First-principles data

1. beta-Ga2O3 in #12, Gd at the Ga position (Gd_{Ga}), octahedral Ga site, neutral, 1e20 defects/cm³: PBEsol (partly with r²SCAN force constants) + T-matrix and Boltzmann transport (remark: the same calculation in r2SCAN missed its lab check) mean defect-induced phonon scattering rate at 1.5 THz 25 ns⁻¹, mean defect-induced phonon scattering rate at 2 THz 130 ns⁻¹, mean defect-induced phonon scattering rate at 3 THz 100 ns⁻¹, mean defect-induced phonon scattering rate at 4 THz 60 ns⁻¹, mean defect-induced phonon scattering rate at 6 THz 63 ns⁻¹
2. zinc-blende InAs in F-43m, interstitial Mg, charge +2, no free-carrier scattering, 1e20 defects/cm³: r²SCAN + T-matrix and Boltzmann transport (remark: this method missed its lab check on dopants that give free carriers; the defect's scattering is probably a little low; the host's gap nearly or wholly closes in this functional) mean defect-induced phonon scattering rate at 0.5 THz 0.036 ns⁻¹, mean defect-induced phonon scattering rate at 1 THz 1.6 ns⁻¹, mean defect-induced phonon scattering rate at 1.5 THz 38 ns⁻¹, mean defect-induced phonon scattering rate at 2 THz 77 ns⁻¹
3. 4H-SiC, Ag at the Si position (Ag_{Si}), 4H polytype, hexagonal (h) Si site, charge -1, 2 unpaired electrons, no free-carrier scattering, 1e20 defects/cm³: PBEsol (partly with r²SCAN force constants) + T-matrix and Boltzmann transport (remark: the same calculation in r2SCAN missed its lab check on dopants that give free carriers; the defect's scattering is probably a little low; leaves out scattering by the defect's spin or reorientation; rough, as its electronic state depends on the k-points; the force constants are rough; sensitive to a small gap between the defect's levels) mean defect-induced phonon scattering rate at 2 THz 3.7 ns⁻¹, mean defect-induced phonon scattering rate at 3 THz 300 ns⁻¹, mean defect-induced phonon scattering rate at 4 THz 300 ns⁻¹, mean defect-induced phonon scattering rate at 6 THz 200 ns⁻¹, mean defect-induced phonon scattering rate at 8 THz 170 ns⁻¹, mean defect-induced phonon scattering rate at 12 THz 170 ns⁻¹
4. Si, substitutional Te (Te_{Si}), neutral, 1e20 defects/cm³: HSE06 (partly with r²SCAN force constants) + T-matrix and Boltzmann transport (remark: the same calculation in r2SCAN missed its lab check; rough, as its electronic state depends on the k-points; the force constants are rough) mean defect-induced phonon scattering rate at 1 THz 0.82 ns⁻¹, mean defect-induced phonon scattering rate at 1.5 THz 7.2 ns⁻¹, mean defect-induced phonon scattering rate at 2 THz 130 ns⁻¹, mean defect-induced phonon scattering rate at 3 THz 100 ns⁻¹, mean defect-induced phonon scattering rate at 4 THz 130 ns⁻¹, mean defect-induced phonon scattering rate at 6 THz 140 ns⁻¹
5. AlN, Ni at the Al position (Ni_{Al}), charge -2, 1 unpaired electron, no free-carrier scattering, 1e20 defects/cm³: PBEsol (partly with r²SCAN force constants) + T-matrix and Boltzmann transport (remark: the same calculation in r2SCAN missed its lab check on dopants that give free carriers; the defect's scattering is probably a little low; leaves out scattering by the defect's spin or reorientation; sensitive to a small gap between the defect's levels) mean defect-induced phonon scattering rate at 2 THz 2.0 ns⁻¹, mean defect-induced phonon scattering rate at 3 THz 290 ns⁻¹, mean defect-induced phonon scattering rate at 4 THz 72 ns⁻¹, mean defect-induced phonon scattering rate at 6 THz 110 ns⁻¹, mean defect-induced phonon scattering rate at 8 THz 140 ns⁻¹, mean defect-induced phonon scattering rate at 12 THz 130 ns⁻¹
6. wurtzite InN in P63mc, V on In's site, charge +2, no free-carrier scattering, 1e20 defects/cm³: r²SCAN + T-matrix and Boltzmann transport (remark: this method missed its lab check on dopants that give free carriers; the defect's scattering is probably a little low; the change in the bonds probably reaches beyond the atoms calculated) mean defect-induced phonon scattering rate at 0.5 THz 0.015 ns⁻¹, mean defect-induced phonon scattering rate at 1 THz 0.26 ns⁻¹, mean defect-induced phonon scattering rate at 1.5 THz 1.6 ns⁻¹, mean defect-induced phonon scattering rate at 2 THz 6.4 ns⁻¹, mean defect-induced phonon scattering rate at 3 THz 47 ns⁻¹, mean defect-induced phonon scattering rate at 4 THz 77 ns⁻¹
7. ZnInGaO4 in #160, Sc at the Zn position (Sc_{Zn}), ordered model, charge +1, no free-carrier scattering, 1e20 defects/cm³: HSE06 (partly with r²SCAN force constants) + T-matrix and Boltzmann transport (remark: the same calculation in r2SCAN missed its lab check on dopants that give free carriers; the defect's scattering is probably a little low; the real, disordered material conducts heat much less well) mean defect-induced phonon scattering rate at 1 THz 0.042 ns⁻¹, mean defect-induced phonon scattering rate at 1.5 THz 0.23 ns⁻¹, mean defect-induced phonon scattering rate at 2 THz 0.92 ns⁻¹